Compound	Symmetry	Case	Theory	Remark	net magnetization [μ_B/atom]
CaNiPt3S5O3	Cm	-	DFT (r2SCAN)	not the ground state	0.15
OsTlBr6	R-3m	ε = +1.5% along [11-20], all other strain components zero	hybrid DFT (HSE06)	-	0.00
Fe5CoRh2	I4/mmm	-1.5% (001) biaxial strain	hybrid DFT (HSE06)	-	2.40
VCrO2	R-3m	spins parallel	hybrid DFT (HSE06)	-	0.45
Sr2FeTaO6	P4/mmm	+1% (001) biaxial strain	vdW-DF-cx	-	0.36
PdNi5	C2/m	FM	SOGGA	-	0.58
TaFeTe2	P3m1	120° spin-spiral state	rVV10	-	0.00
NpAu2Ge2	I4/mmm	-	AM05	not the ground state	0.81